Computed values

We ran r²SCAN on ZrGeSi4N8 [Pm] (remark: doubtful: it includes the strain energy of another functional's geometry) and found that its E_mix (ref. GeSi₂N₄ and ZrSi₂N₄, both P21/m) is 40.69 meV per atom.